SiSeS (space group #24) by r²SCAN (remark: doubtful: it includes the strain energy of another functional's geometry) → formation energy referenced to the I-42d phases of SiS2 and SiSe2 7.260 meV/atom